When the reaction InCl3(g) → InCl2* + Cl* (dissociative adsorption; the two halves go to neighbouring atoms of two dimers in one row) at whichever two nearby dimer atoms give the lowest path (bare Si and bare Si) on clean Si(001)-2×1 (2.36 nm² cell) is calculated with r2SCAN+rVV10 (remark: not checked against measurements; a state with two lone dangling bonds may have a lower, spin-polarized form; other bonds change too; the path was followed in a higher electronic state), the reaction energy (from the separated reactants to the product) is -3.80 eV.
When the reaction [C4H12NSi]* + Ru(PhEt)(Et-chd) → [C4H12NSi]Ru(PhEt)* + Et-chd (Ru(PhEt)(Et-chd) = (1-ethyl-1,4-cyclohexadiene)(ethylbenzene)ruthenium) at a full inhibitor layer of bis(dimethylamino)dimethylsilane (bound by SiMe2(NMe2)2 + H* → SiC4H12N* + C2H7N; 2.1 per nm²), less one molecule per cell, on OH-terminated amorphous SiO2 (4.1 OH nm⁻²) (1.45 nm² cell) is calculated with optB88-vdW//r2SCAN+rVV10 (remark: not checked against measurements; one patch of a glass that a learned potential made; the reference layer relaxed to a lower form; the slab has a lower form), the reaction energy (from the separated reactants to the separated products) is 1.36 eV.